Simulation summary

protolytic elimination of HBr from TiBr4 + CH3SH to form Ti(CH3S)Br3 in the gas phase; transition-state theory with Eckart tunneling on r²SCAN-D4//ωB97X-D3(BJ) (remark: the same calculation in ωB97M-V missed its lab check on rates); common logarithm of the high-pressure limiting rate coefficient in cm³ molecule⁻¹ s⁻¹ at 100 °C: -22.7; common logarithm of the high-pressure limiting rate coefficient in cm³ molecule⁻¹ s⁻¹ at 200 °C: -20.8; common logarithm of the high-pressure limiting rate coefficient in cm³ molecule⁻¹ s⁻¹ at 300 °C: -19.5; common logarithm of the high-pressure limiting rate coefficient in cm³ molecule⁻¹ s⁻¹ at 400 °C: -18.6
α-Al2O3 [R-3c, rhombohedral], Ca atom occupying an Al lattice site next to a F atom occupying an O lattice site, charge +1, spin 1/2, about C1 symmetry, nucleus: Al with 6 O at 1.80 to 2.03 Å, 2.0 Å from the atom with the most spin; PBEsol on HSE06 geometries (remark: the isotropic part lacks core polarization); isotropic ²⁷Al HFCC: -11.5 MHz; b(²⁷Al) = (A_∥ − A_iso)/2: -0.57 MHz
amorphous oxide with a metal composition of In:Ga:Zn = 3:1:1, O atom (bonded to 4 In; to 3 In without the defect; 2.96 Å from the defect) at an O vacancy (charge 0; the missing O was bonded to 2 In and 2 Zn; nearest metals In at 1.6 Å, In at 1.8 Å, Zn at 2.3 Å, Zn at 2.5 Å and Zn at 3.2 Å); LAK on r²SCAN geometries (remark: such values missed their lab check; a learned potential made the glass; includes a lasting rearrangement of the glass); ¹⁷O quadrupole coupling constant (C_Q): 3.66 MHz
gas-phase silylation Rh(MeCp)(chd) + SiH4 → Rh(SiH3)(chd) + MeCpH, MeCpH: 1-methylcyclopentadiene, chd: 1,3-cyclohexadiene; transition-state theory with Eckart tunneling on r²SCAN-D4//ωB97X-D3(BJ) (remark: not checked against measurements; part of the path wasn't followed, so the barrier may be higher; a far lower saddle may exist; another path may be far faster); common logarithm of the high-pressure limiting rate coefficient in cm³ molecule⁻¹ s⁻¹ at 100 °C: -33.5; common logarithm of the high-pressure limiting rate coefficient in cm³ molecule⁻¹ s⁻¹ at 200 °C: -27.7; common logarithm of the high-pressure limiting rate coefficient in cm³ molecule⁻¹ s⁻¹ at 300 °C: -23.9; common logarithm of the high-pressure limiting rate coefficient in cm³ molecule⁻¹ s⁻¹ at 400 °C: -21.4
antipolar orthorhombic (Pbca) ZrO2 with N on 3.12% of the anion sites and Cl on 3.12% of the anion sites, stress-free, Zr32O60N2Cl2 cell; HSE06 on r²SCAN+rVV10 geometries (remark: not checked against measurements); relative energy with respect to the ferroelectric Pca2_1 phase: -8.4 meV per formula unit
the reaction CH3CH2OH* → CH3CH2O* + H* on Mo(110) precovered with 1.7 PhEt per nm², 1.75 nm² cell, PhEt: ethylbenzene; rev-vdW-DF2 (remark: the search may have missed a lower arrangement of the layer); O-H separation at the saddle point for the dissociating bond: 1.17 angstrom; transition-state imaginary-mode wavenumber with immobile slab atoms, sign dropped: 1008 1/cm; Q_ads^TS (Bader, net): -0.39 e; zero-point energy correction to the forward activation energy: -0.17 eV
Si3N4-on-silicon system with (001) substrate orientation, Si atom (bonded to 4 N at 1.68 to 1.79 Å; 2.3 Å from the defect's centre; 1.0 Å into the amorphous Si3N4 from the interface) at interstitial H (charge +1; 0.4 Å into the Si from the interface) in a stack; r²SCAN ΔSCF on HSE06 geometries (remark: atoms' shifts narrowly missed their lab check; one small model of the interface; the frozen core made Si's shifts 12% too large in test molecules; includes this model's interface dipole); Si 2p core-level binding-energy shift ΔE_B from the average peak position inside the pristine silicon: 2.87 eV
aqueous-phase Si–O bond breaking in the Si(OH)3-OB(OH)2 borosilicate-glass cluster model by HF and H3PO4, 3 further explicit waters, etchant at 1 mol/L, its parts already together, associative path; ωB97M-V/SMD//B3LYP-D4 (remark: this method missed its lab check); electronic energy of INT3 (adduct) relative to the separated reactants: -57.3 kJ/mol; electronic energy of the fourth saddle point (Si–O dissociation step) relative to the separated-reactant asymptote: -56.7 kJ/mol; ΔE_elec of the product complex vs. separated reactants: -78.7 kJ/mol
dissociation of adsorbed CH3CH2I into adsorbed CH2CH2I and H on Rh(111) with 1.9 preadsorbed Cp ligands per nm², 1.57 nm² cell; r²SCAN+rVV10//rev-vdW-DF2 (remark: not checked against measurements; an adsorbed state may be short-lived; the slab's lower magnetic state isn't used); ΔE_rxn (species adsorbed separately): 0.05 eV
antipolar orthorhombic (Pbca) HfO2 with Sc on 6.25% of the cation sites and W on 3.12% of the cation sites, stress-free, one quasi-random Hf29Sc2WO64 cell; r²SCAN+rVV10 (remark: not checked against measurements); relative energy with respect to the ferroelectric Pca2_1 phase: -17.6 meV per formula unit
InGaZnO4 [P2/m, monoclinic], Mg atom occupying a Zn lattice site next to a W atom occupying an In lattice site, Ga and Zn ordered in rows, charge +1, spin 1, on the In site with 6 O at a mean 2.19 Å, about C1 symmetry, nucleus: Zn with 4 O at 1.96 to 2.04 Å, 3.55 Å from the atom with the most spin; DD-PBE0 on HSE06 geometries (remark: sensitive to the k-mesh; the isotropic part lacks core polarization); isotropic hyperfine coupling constant of ⁶⁷Zn: 2.92 MHz; ⁶⁷Zn anisotropic hyperfine constant b (A∥ = a + 2b): 0.17 MHz
GaN, Ca atom occupying a Ga lattice site next to a native Ga interstitial, charge +2; r2SCAN meta-GGA; Bader charge on a single Ga atom at 3.2 Å from the defect centre: 1.61 e; Bader charge on a single N atom at 3.3 Å from the defect centre: -1.62 e; average partial charge from Bader analysis of 2 gallium atoms 3.3 Å away from the defect center: 1.56 e; average partial charge from Bader analysis of 2 nitrogen atoms 3.4 Å away from the defect center: -1.62 e; Bader charge on a single Ga atom at 3.7 Å from the defect centre: 1.60 e
hydroxylated wurtzite ZnO(0001), with 5.6 bridging OH per nm², surface O atom (bonded to H and Zn, and to Si of the adsorbate; donating an H bond to O; 0.7 Å above the adsorbate-free surface's top heavy atom) beside intact adsorbed SiH4, coverage 0.92 per nm²; r²SCAN+rVV10 (remark: the slab has an unscreened polarization field; at best metastable, as a reacted form is lower; a bond of the surface opens); d(O–H): 1.03 angstrom; d(O–Zn): 2.04 angstrom; distance from surface O to the bonded Si atom of the adsorbate: 1.69 angstrom; H···O hydrogen-bond length (as donor): 1.52 angstrom
monoclinic HfO2 [P21/c], Si on Hf's site next to W on Hf's site, net spin 0 μB at charge +2 and 1 μB at charge +1; HSE06 hybrid DFT (remark: such values missed their lab check); reorganisation energy λ for q = +2, starting at the q = +1 equilibrium geometry: 0.91 eV; Huang–Rhys factor S for relaxation in charge state +2 from the geometry of charge state +1: 17; ħΩ (charge +2, +2/+1 configuration coordinate): 47 meV; reorganisation energy λ for q = +1, starting at the q = +2 equilibrium geometry: 0.93 eV; Huang–Rhys factor S for relaxation in charge state +1 from the geometry of charge state +2: 17; ħΩ (charge +1, +2/+1 configuration coordinate): 47 meV
rutile GeO2 [P42/mnm], Al on Ge's site next to Si on Ge's site, charge 0, spin 1/2, about Cs symmetry, nucleus: Si with 6 O at 1.75 to 1.94 Å, part of the defect, 1.94 Å from the atom with the most spin; DD-PBE0 on HSE06 geometries (remark: the isotropic part lacks core polarization); ²⁹Si Fermi contact term: 14.7 MHz; axial spin-dipolar term b of the ²⁹Si A-tensor (A∥ = a_iso + 2b): -0.37 MHz
Mg4 cluster adsorbed on the bare WC(0001) surface with W termination, lowest form found, unreacted with the surface; DFT (PBEsol) (remark: the same calculation in r2SCAN+rVV10 missed its lab check; the program warned about an electronic state); E_(N−1) + E_1 − E_N (adsorbed clusters and isolated adatom): 0.36 eV
reaction Hf(CH3)2Cp2* → Hf(CH3)Cp2* + CH3* on Hf/N-terminated HfN(100); harmonic transition-state theory on RPBE//rev-vdW-DF2; base-10 logarithm of the per-site reverse rate constant in s⁻¹ at 300 °C and unit coverages: 3.4; log₁₀ of the surface reaction probability per collision from the gas phase at 300 °C: -17.3
diamond cubic Si [Fd-3m], Sb on Si's site next to interstitial Si, net spin 0 μB at charge +1 and 1 μB at charge 0, in a metastable form at charge +1; HSE06 hybrid DFT (remark: it has rearranged away from the named sites); (+/0) defect level above the top of the valence band: 0.18 eV; (+/0) defect level below the bottom of the conduction band: 0.96 eV
amorphous ternary oxide containing indium and gallium in a mole ratio of 2 to 1, In atom (bonded to 6 O at 2.08 to 2.31 Å), defect-free, quenched sample 5; r2SCAN meta-GGA (remark: such values missed their lab check, which had only other elements; a learned potential made the glass); ¹¹⁵In NQCC (C_Q): -258 MHz; quadrupolar asymmetry parameter η_Q: 0.54
C [Fd-3m, cubic], substitutional Mg dopant next to a monovacancy, charge -2, spin 1, about D3d symmetry, nucleus: C with 4 C at 1.50 to 1.55 Å, 1.5 Å from the atom with the most spin, mean of 6 alike; r²SCAN on HSE06 geometries (remark: in a test radical the isotropic part was over 25% off the all-electron value); carbon-13 contact hyperfine coupling: -5.12 MHz; dipolar part of the ¹³C hyperfine interaction, (A∥ − A_iso)/2: 0.40 MHz
distorted, bare (100) slab of cubic TaN, F atom (bonded to C, and to Ta of the surface) of intact adsorbed CHF3, coverage 0.65 per nm²; PBEsol ΔSCF on r²SCAN+rVV10 geometries (remark: its lab check passed, but had no case like this; the thin slab distorts; the surface is metastable, as it has a lower form; the slab is probably too thin, so it may be 0.4 eV off); binding energy of the F 1s photoemission line (zero at the Fermi level, calibrated using one measured line): 688.95 eV
Sn in fcc Ir (at the Σ7 (321)[-111] STGB), substituting for Ir, 3.62 solute atoms per nm²; PBEsol + Landauer transport (remark: the same calculation in r2SCAN missed its lab check on pure metals' clean boundaries; may not be converged); change in specific resistance relative to the clean grain boundary: 0.145 fΩ m²; specific resistance: 0.869 fΩ m²; mean probability of electron backscattering at the interface: 63.7 %; specific Landauer conductance (per unit area): 0.7326 ×10¹⁵ S/m²
Si0.5Ge0.5(100), with OH on each dimer's Si and H on its Ge, on alternate sides of the row, F atom (in F6Mo; bonded to Mo; accepting an H bond from O; one of 5 alike) of reacted MoF6 (split into F5Mo (on Ge) and F (on Si)), coverage 0.82 per nm²; r²SCAN on r²SCAN+rVV10 geometries (remark: one random arrangement of the alloy; other products may be lower); Bader effective charge of fluorine in the ground state: -0.63 e; spread of the F 1s initial-state shifts across like atoms (highest minus lowest): 0.64 eV
α-quartz SiO2, Sn atom occupying a Si lattice site next to the Cu interstitial, charge 0, spin 1/2, about C1 symmetry, nucleus: Si with 4 O at 1.59 to 1.62 Å, 3.21 Å from the atom with the most spin; HSE06 hybrid DFT (remark: this charge is never the stable one); spin-up minus spin-down electron count in the atom's Voronoi cell: 0.003 electrons; p-orbital spin population in the atom's PAW sphere: 0.001 electrons; atomic d spin population ρ_d (PAW sphere): 0.001 electrons